polar orthorhombic (Pca21) ZrO2 with Ta on 3.12% of the cation sites and N on 1.56% of the anion sites, stress-free, one quasi-random Zr31TaO63N cell, uniform polarization reversal with oxygen crossing the cation planes, through Pbcm; r²SCAN+rVV10 (remark: this method missed its lab check; real films switch at far lower fields); intrinsic Ec from the steepest slope of the path (forward): 13.9 MV/cm; intrinsic coercive field from max. dE/dP along the path, backward switching: 13.6 MV/cm
polar orthorhombic (space group No. 29) HfO2 with Ce on 12.5% of cation sites, the dopants arranged to fill adjacent cation planes normal to c in turn, stress-free conditions, Hf28Ce4O64 computational cell, concerted polarization reversal of the whole cell via the tetragonal state; r2SCAN meta-GGA (remark: the same calculation in r2SCAN+rVV10 missed its lab check; real films switch at far lower fields); intrinsic Ec from the steepest slope of the path (forward): 13.1 MV/cm; intrinsic coercive field from max. dE/dP along the path, backward switching: 13.1 MV/cm
wurtzite-type AlN with scandium substituted on 16.7% of the cation sites, zero stress, one Al40Sc8N48 SQS supercell, coherent switching path through the planar layered-hexagonal structure; r²SCAN+rVV10 (remark: this method missed its lab check; real films switch at far lower fields); intrinsic Ec from the steepest slope of the path (forward): 21.2 MV/cm; intrinsic coercive field from max. dE/dP along the path, backward switching: 21.3 MV/cm
La/Ta co-substituted Pca2₁ HfO2 (La on 12.5% of cation sites, Ta on 12.5% of cation sites), zero external stress, single Hf24La4Ta4O64 SQS cell, concerted ferroelectric switching by O migration across the cation layers via Pbcm; DFT (PBEsol) (remark: the same calculation in r2SCAN+rVV10 missed its lab check; the polar phase is strongly distorted; real films switch at far lower fields); intrinsic Ec from the steepest slope of the path (forward): 13.2 MV/cm; intrinsic coercive field from max. dE/dP along the path, backward switching: 16.6 MV/cm
Ga,Sc-codoped polar orthorhombic (Pca2_1) ZrO2 with Ga on 3.12% and Sc on 3.12% of the cation sites and compensating vacancies on 1.56% of the O sites, unstressed, a single quasi-random Zr30GaScO63 supercell, uniform P reversal in which polar and spacer layers trade places; DFT (PBEsol) (remark: the same calculation in r2SCAN+rVV10 missed its lab check; real films switch at far lower fields); intrinsic Ec from the steepest slope of the path (forward): 6.9 MV/cm; intrinsic coercive field from max. dE/dP along the path, backward switching: 5.6 MV/cm
polar o-Hf0.5Zr0.5O2 with 6.25% of the cations replaced by Ti, (001) film, -2% biaxial strain, Hf15Zr15Ti2O64 SQS cell, homogeneous polarization switching with polar and spacer layers interchanged; r²SCAN+rVV10 (remark: this method missed its lab check; real films switch at far lower fields); intrinsic Ec from the steepest slope of the path (forward): 16.0 MV/cm; intrinsic coercive field from max. dE/dP along the path, backward switching: 16.1 MV/cm
polar orthorhombic (Pca21) Hf0.5Zr0.5O2 with Sc on 6.25% of the cation sites and compensating vacancies on 1.56% of the O sites, (001) film at +1% biaxial strain, one quasi-random Hf15Zr15Sc2O63 cell, uniform polarization reversal with oxygen crossing the cation planes, through Pbcm; r2SCAN meta-GGA (remark: the same calculation in r2SCAN+rVV10 missed its lab check; real films switch at far lower fields); intrinsic Ec from the steepest slope of the path (forward): 17.5 MV/cm; intrinsic coercive field from max. dE/dP along the path, backward switching: 17.2 MV/cm
polar orthorhombic (Pca21) ZrO2 with Bi on 6.25% of the cation sites and compensating vacancies on 1.56% of the O sites, unstressed, a single quasi-random Zr30Bi2O63 supercell, uniform P reversal in which polar and spacer layers trade places; DFT-LDA (remark: the same calculation in r2SCAN+rVV10 missed its lab check; real films switch at far lower fields); intrinsic Ec from the steepest slope of the path (forward): 9.3 MV/cm; intrinsic coercive field from max. dE/dP along the path, backward switching: 4.8 MV/cm
polar orthorhombic (Pca21) Hf0.5Zr0.5O2 with La on 6.25% of the cation sites and compensating vacancies on 1.56% of the O sites, (111)-oriented film at -2% epitaxial strain, biaxial, one Hf15Zr15La2O63 special quasirandom structure, uniform switching through the t-phase; r²SCAN+rVV10 (remark: this method missed its lab check; real films switch at far lower fields); intrinsic Ec from the steepest slope of the path (forward): 6.9 MV/cm; intrinsic coercive field from max. dE/dP along the path, backward switching: 4.1 MV/cm
In/Ta co-substituted Pca2₁ HfO2 (In on 6.25% of cation sites, Ta on 6.25% of cation sites), zero external stress, single Hf28In2Ta2O64 SQS cell, concerted ferroelectric switching by O migration across the cation layers via Pbcm; DFT (PBEsol) (remark: the same calculation in r2SCAN+rVV10 missed its lab check; real films switch at far lower fields); intrinsic Ec from the steepest slope of the path (forward): 17.8 MV/cm; intrinsic coercive field from max. dE/dP along the path, backward switching: 17.6 MV/cm
polar o-Hf0.25Zr0.75O2 with 6.25% of the cations replaced by Ge, zero external stress, single Zr23Hf7Ge2O64 SQS cell, concerted ferroelectric switching by O migration across the cation layers via Pbcm; DFT-LDA (remark: the same calculation in r2SCAN+rVV10 missed its lab check; real films switch at far lower fields); intrinsic Ec from the steepest slope of the path (forward): 16.9 MV/cm; intrinsic coercive field from max. dE/dP along the path, backward switching: 16.9 MV/cm
polar orthorhombic (Pca21) ZrO2 with Mg on 9.38% of the cation sites and compensating vacancies on 4.69% of the O sites, zero external stress, single Zr29Mg3O61 SQS cell, concerted ferroelectric switching by O migration across the cation layers via Pbcm; DFT (PBEsol) (remark: the same calculation in r2SCAN+rVV10 missed its lab check; a more distorted form of the stress-free polar phase is lower; real films switch at far lower fields); intrinsic Ec from the steepest slope of the path (forward): 16.9 MV/cm; intrinsic coercive field from max. dE/dP along the path, backward switching: 12.1 MV/cm
polar orthorhombic (Pca21) Hf0.5Zr0.5O2 with Mg on 3.12% of the cation sites and compensating vacancies on 1.56% of the O sites, (111) film at -1% biaxial strain, one quasi-random Zr16Hf15MgO63 cell, uniform polarization reversal with the polar and spacer layers swapping roles; DFT (PBEsol) (remark: the same calculation in r2SCAN+rVV10 missed its lab check; real films switch at far lower fields); intrinsic Ec from the steepest slope of the path (forward): 10.8 MV/cm; intrinsic coercive field from max. dE/dP along the path, backward switching: 8.6 MV/cm
orthorhombic Pca2_1 HfO2 doped with Si on 3.12% of the cation sites, with uncompensated vacancies on 1.56% of the O sites, unstressed, a single quasi-random Hf31SiO63 supercell, uniform P reversal in which polar and spacer layers trade places; r²SCAN+rVV10 (remark: this method missed its lab check; another path to the same state is lower; real films switch at far lower fields); intrinsic Ec from the steepest slope of the path (forward): 16.8 MV/cm; intrinsic coercive field from max. dE/dP along the path, backward switching: 12.1 MV/cm
polar orthorhombic (Pca21) Hf0.5Zr0.5O2 with Ge on 6.25% of the cation sites, (111) film at 0% biaxial strain, one quasi-random Hf15Zr15Ge2O64 cell, uniform polarization reversal with the polar and spacer layers swapping roles; r²SCAN+rVV10 (remark: this method missed its lab check; another path to the same state is lower; real films switch at far lower fields); intrinsic Ec from the steepest slope of the path (forward): 9.7 MV/cm; intrinsic coercive field from max. dE/dP along the path, backward switching: 10.0 MV/cm
polar orthorhombic (Pca21) Hf0.5Zr0.5O2 with Y on 6.25% of the cation sites and compensating vacancies on 1.56% of the O sites, (111) film at +1% biaxial strain, one quasi-random Hf15Zr15Y2O63 cell, uniform polarization reversal with the polar and spacer layers swapping roles; DFT (PBEsol) (remark: the same calculation in r2SCAN+rVV10 missed its lab check; real films switch at far lower fields); intrinsic Ec from the steepest slope of the path (forward): 9.2 MV/cm; intrinsic coercive field from max. dE/dP along the path, backward switching: 7.2 MV/cm
wurtzite-type GaN with scandium substituted on 16.7% of the cation sites, (0001) epitaxial film, biaxial strain of +3%, alloy modelled by one Ga40Sc8N48 SQS, spatially uniform P reversal passing through hexagonal BN-like layers; DFT-LDA (remark: the same calculation in r2SCAN+rVV10 missed its lab check; real films switch at far lower fields); intrinsic Ec from the steepest slope of the path (forward): 24.5 MV/cm; intrinsic coercive field from max. dE/dP along the path, backward switching: 24.5 MV/cm
polar orthorhombic (Pca21) ZrO2 with Ca on 3.12% of the cation sites and compensating vacancies on 1.56% of the O sites, (001) thin film, in-plane biaxial strain +2%, one Zr31CaO63 quasirandom supercell, homogeneous ferroelectric switching along the Pbcm path in which O²⁻ penetrates the cation planes; r2SCAN meta-GGA (remark: the same calculation in r2SCAN+rVV10 missed its lab check; real films switch at far lower fields); intrinsic Ec from the steepest slope of the path (forward): 15.4 MV/cm; intrinsic coercive field from max. dE/dP along the path, backward switching: 15.3 MV/cm
polar orthorhombic (Pca21) ZrO2 with Sr on 3.12% of the cation sites and compensating vacancies on 1.56% of the O sites, (111) film, 0% biaxial strain, Zr31SrO63 SQS cell, homogeneous polarization switching with polar and spacer layers interchanged; DFT (PBEsol) (remark: the same calculation in r2SCAN+rVV10 missed its lab check; real films switch at far lower fields); intrinsic Ec from the steepest slope of the path (forward): 8.8 MV/cm; intrinsic coercive field from max. dE/dP along the path, backward switching: 7.3 MV/cm
polar orthorhombic (Pca21) Hf0.5Zr0.5O2 with Ge on 6.25% of the cation sites, stress-free, one quasi-random Hf15Zr15Ge2O64 cell, uniform polarization reversal through the tetragonal structure; r²SCAN+rVV10 (remark: this method missed its lab check; real films switch at far lower fields); intrinsic Ec from the steepest slope of the path (forward): 8.4 MV/cm; intrinsic coercive field from max. dE/dP along the path, backward switching: 8.3 MV/cm
polar orthorhombic (Pca21) HfO2 with Sm on 12.5% of the cation sites and compensating vacancies on 3.12% of the O sites, stress-free, one quasi-random Hf28Sm4O62 cell, uniform polarization reversal with oxygen crossing the cation planes, through Pbcm; r²SCAN+rVV10 (remark: this method missed its lab check; real films switch at far lower fields); intrinsic Ec from the steepest slope of the path (forward): 21.1 MV/cm; intrinsic coercive field from max. dE/dP along the path, backward switching: 32.6 MV/cm
Sc/Ta co-substituted Pca2₁ ZrO2 (Sc on 6.25% of cation sites, Ta on 6.25% of cation sites), zero external stress, single Zr28Sc2Ta2O64 SQS cell, concerted ferroelectric switching by O migration across the cation layers via Pbcm; DFT (PBEsol) (remark: the same calculation in r2SCAN+rVV10 missed its lab check; real films switch at far lower fields); intrinsic Ec from the steepest slope of the path (forward): 14.6 MV/cm; intrinsic coercive field from max. dE/dP along the path, backward switching: 14.5 MV/cm
polar orthorhombic (Pca21) ZrO2 with Al on 6.25% of the cation sites and compensating vacancies on 1.56% of the O sites, (111) film at -1% biaxial strain, one quasi-random Zr30Al2O63 cell, uniform polarization reversal with oxygen crossing the cation planes, through Pbcm; DFT-LDA (remark: the same calculation in r2SCAN+rVV10 missed its lab check; the polar phase is strongly distorted; real films switch at far lower fields); intrinsic Ec from the steepest slope of the path (forward): 16.1 MV/cm; intrinsic coercive field from max. dE/dP along the path, backward switching: 13.7 MV/cm
wurtzite AlN with Sc on 25% of the cation sites, (0001) film at -2% biaxial strain, one quasi-random Al36Sc12N48 cell, uniform polarization reversal through the layered hexagonal structure; r²SCAN+rVV10 (remark: this method missed its lab check; real films switch at far lower fields); intrinsic Ec from the steepest slope of the path (forward): 35.6 MV/cm; intrinsic coercive field from max. dE/dP along the path, backward switching: 35.3 MV/cm
wurtzite-type AlN with gadolinium substituted on 16.7% of the cation sites, (0001) epitaxial film, biaxial strain of -1%, alloy modelled by one Al40Gd8N48 SQS, spatially uniform P reversal passing through hexagonal BN-like layers; DFT-LDA (remark: the same calculation in r2SCAN+rVV10 missed its lab check; real films switch at far lower fields); intrinsic Ec from the steepest slope of the path (forward): 38.7 MV/cm; intrinsic coercive field from max. dE/dP along the path, backward switching: 37.8 MV/cm
polar orthorhombic (Pca21) Hf0.5Zr0.5O2 with La on 12.5% of the cation sites, Ge on 6.25% of the cation sites and compensating vacancies on 3.12% of the O sites, stress-free, one quasi-random Hf13Zr13La4Ge2O62 cell, uniform polarization reversal with oxygen crossing the cation planes, through Pbcm; DFT (PBEsol) (remark: the same calculation in r2SCAN+rVV10 missed its lab check; includes an atom's hop to another site; real films switch at far lower fields); intrinsic Ec from the steepest slope of the path (forward): 22.8 MV/cm; intrinsic coercive field from max. dE/dP along the path, backward switching: 33.1 MV/cm
wurtzite AlN with B on 4.17% of the cation sites, (0001) film at -2% biaxial strain, one quasi-random Al46B2N48 cell, uniform polarization reversal through the layered hexagonal structure; r²SCAN+rVV10 (remark: this method missed its lab check; real films switch at far lower fields); intrinsic Ec from the steepest slope of the path (forward): 47.0 MV/cm; intrinsic coercive field from max. dE/dP along the path, backward switching: 47.0 MV/cm
wurtzite-type AlN with gadolinium substituted on 33.3% of the cation sites, (0001) epitaxial film, biaxial strain of +2%, alloy modelled by one Al32Gd16N48 SQS, spatially uniform P reversal passing through hexagonal BN-like layers; DFT (PBEsol) (remark: the same calculation in r2SCAN+rVV10 missed its lab check; real films switch at far lower fields); intrinsic Ec from the steepest slope of the path (forward): 23.4 MV/cm; intrinsic coercive field from max. dE/dP along the path, backward switching: 23.8 MV/cm
polar o-HfO2 with 6.25% of the cations replaced by Ti, (111)-oriented film at -1% epitaxial strain, biaxial, one Hf30Ti2O64 special quasirandom structure, uniform switching through the t-phase; r²SCAN+rVV10 (remark: this method missed its lab check; the tetragonal structure is distorted; real films switch at far lower fields); intrinsic Ec from the steepest slope of the path (forward): 16.1 MV/cm; intrinsic coercive field from max. dE/dP along the path, backward switching: 15.4 MV/cm
wurtzite-type AlN with yttrium substituted on 41.7% of the cation sites, zero stress, one Al28Y20N48 SQS supercell, coherent switching path through the planar layered-hexagonal structure; DFT (PBEsol) (remark: the same calculation in r2SCAN+rVV10 missed its lab check; real films switch at far lower fields); intrinsic Ec from the steepest slope of the path (forward): 12.6 MV/cm; intrinsic coercive field from max. dE/dP along the path, backward switching: 15.5 MV/cm
wurtzite-type GaN with yttrium substituted on 4.17% of the cation sites, zero stress, one Ga46Y2N48 SQS supercell, coherent switching path through the planar layered-hexagonal structure; r²SCAN+rVV10 (remark: this method missed its lab check; real films switch at far lower fields); intrinsic Ec from the steepest slope of the path (forward): 38.8 MV/cm; intrinsic coercive field from max. dE/dP along the path, backward switching: 38.6 MV/cm
polar o-HfO2 with 6.25% of the cations replaced by Ce, (111) film, -2% biaxial strain, Hf30Ce2O64 SQS cell, homogeneous polarization switching with polar and spacer layers interchanged; r2SCAN meta-GGA (remark: the same calculation in r2SCAN+rVV10 missed its lab check; real films switch at far lower fields); intrinsic Ec from the steepest slope of the path (forward): 11.1 MV/cm; intrinsic coercive field from max. dE/dP along the path, backward switching: 11.1 MV/cm